First-principles data

[r2SCAN-D4/SMD//B3LYP-D4 with no outer waters and a literature proton hydration energy] the aqueous equilibrium [Y(C3H2O4)(H2O)5]⁺ ⇌ [Y(C3H2O4)(OH)(H2O)4] + H⁺, ligand, in any protonation state: malonate (remark: the same calculation in ωB97M-V/SMD missed its lab check; the method's mean absolute error on like measurements is 4.0 log units): acid ionization constant (pK_a) at 25 °C = 9.6
[r2SCAN+rVV10] Si(110), with one F on each top Si atom, etch step F(g) → F (on its neighbour Si), with the surface's Si-Si parted (the first reaction of F• near the Si-Si chain bond of (*Si)(*SiF)2SiF), 1.25 nm² cell: ΔZPE of reaction (separated reactants → product) = 0.06 eV
[HISS] Zn on Ga's site near the interface of Si3N4 on the polar faces of GaN, 3.5 Å into the GaN from interface 1, the Ga face, (0001), of GaN against Si3N4 (remark: one site in one model; shallow levels aren't counted): equilibrium trap charge state with the Fermi level at E_v of GaN = 0.00 e, charge state with the lowest formation energy for E_F at the CBM of GaN = -1 e
[r2SCAN on HSE06 geometries] wurtzite AlN [P6_3mc], (Y_Al–v_N) defect complex, charge -2, spin 1/2, about Cs symmetry, nucleus: Y with 4 N at 2.22 to 2.90 Å, part of the defect and with the most spin: ∫(ρ↑ − ρ↓) dV over the atom's Voronoi cell = 0.259 electrons
[r2SCAN on HSE06 geometries] wurtzite GaN [P63mc], As on N's site next to Mg on Ga's site, charge 0, spin 1/2, about C3v symmetry, nucleus: N with 4 Ga at 1.94 to 1.96 Å, 3.32 Å from the atom with the most spin, mean of 3 alike: ¹⁴N NQCC = 0.42 MHz, ∫(ρ↑ − ρ↓) dV over the atom's Voronoi cell = 0.049 electrons
[r2SCAN+rVV10] amorphous SiOCN network in which 11% of the atoms are hydrogen (simulation cell Si40O40N18C10H14), reaction Si-C + HBr → Si-Br + H-C of one molecule with one Si-C bond, at one 1.98 Å bond picked for a low transition state and for a low product, with the attacked Si bonded to 2 O, 1 N and 1 C, and the leaving C to 2 H and 2 Si at angles of 97°, 109° and 140° to the bond, at the transition state (remark: the glass is a bond-switching model): partial-Hessian imaginary frequency (remaining host atoms fixed) = 328 cm⁻¹, Si···C separation of the attacked centre and the leaving atom = 2.09 Å, interatomic distance from the attacked Si center to the Br of the reacting molecule = 3.44 Å, distance between the Br of the molecule and the transferred H = 1.86 Å, r(leaving C···transferred H) = 1.28 Å
[HSE06] monoclinic HfO2 [P21/c], Nb on Hf's site next to S on O's site, charge 0, spin 1/2, on the O site with 3 Hf at a mean 2.08 Å, about C1 symmetry, nucleus: O with 1 Nb at 2.11 Å and 3 Hf at 2.15 to 2.24 Å, 2.11 Å from the atom with the most spin, the higher in isotropic coupling's size of 2 such: Fermi contact hyperfine coupling a_iso of ¹⁷O = -1.15 MHz, anisotropic part b of the ¹⁷O hyperfine interaction (A∥ = a_iso + 2b) = -6.03 MHz, C_Q(¹⁷O) = 0.84 MHz, asymmetry parameter η = 0.78, ∫(ρ↑ − ρ↓) dV over the atom's Voronoi cell = 0.047 electrons, spin-up minus spin-down p occupation in the atom's PAW sphere = 0.018 electrons
[G0W0@ωB97X-D3(BJ)//ωB97X-D3(BJ)] gaseous RhCp(C4H6), name: (butadiene)(cyclopentadienyl)rhodium (remark: not checked against measurements): binding energy of occupied level 19 counted down from the HOMO, degenerate levels counted once = 25.4 eV, binding energy of occupied level 20 counted down from the HOMO, degenerate levels counted once = 26.9 eV
[RPBE//rev-vdW-DF2] nitrogen adatom layer on the Ti5Si3(0001) surface exposing both silicon and titanium, 1.44 nm² of surface per periodic cell (remark: not checked against measurements; the surface itself rearranges; may be far too high, as forms that rebuild the surface were set aside): average formation energy per adsorbate at a coverage of 16.7 nm⁻², relative to gas-phase N2 = -0.98 eV
[r2SCAN] wurtzite BeO, Cu_i, ground-state configuration along the migration path (remark: a rival form or path lies close; the supercell may bias an open shell's anisotropy; not checked against measurements): algebraically smallest eigenvalue of P_ij, the elastic dipole tensor, in the 0 charge state (positive if the crystal expands) = 20.4 eV, second-largest principal component of the elastic dipole tensor for charge state 0 (positive if the defect expands the lattice) = 22.4 eV, highest principal component of the elastic dipole tensor, P_max (charge state 0, positive for expansion of the host) = 35.3 eV
[harmonic transition-state theory on RPBE//rev-vdW-DF2] Si2Cl6* → 2 SiCl3* on Si-terminated tetragonal MoSi2(112) with 6.5 Cl/nm² preadsorbed, 1.24 nm² of surface per periodic cell (remark: the surface itself rearranges; the layer rearranges into a higher form than its reference, and a lower one may exist; may include a further rebuilding of the surface; a lower path, on which other bonds change too, may exist; may be too fast, as any rise to the separated fragments isn't counted): log10 of the reactive sticking coefficient at 300 °C, neglecting site blocking by the layer = -58.0
[harmonic transition-state theory on r2SCAN+rVV10//rev-vdW-DF2] ligand elimination from Mo((CH3)3CN)2Cl2* to Mo((CH3)3CN)Cl2* + (CH3)3CN* on the Zn-covered (14.3 per nm²) (110) face of molybdenum, 1.75 nm² of surface per periodic cell (remark: the same calculation in rev-vdW-DF2 missed its lab check on clean surfaces' barriers; an adsorbed state may be short-lived; the barrier may be far too high, as the top wasn't joined to the reactant; no saddle, as the path falls straight to the products; may be too fast, as any rise to the separated fragments isn't counted): log10 k_fwd (s⁻¹) at 200 °C = 1.1, log10 k_fwd (s⁻¹) at 300 °C = 3.1, log10 k_fwd (s⁻¹) at 400 °C = 4.4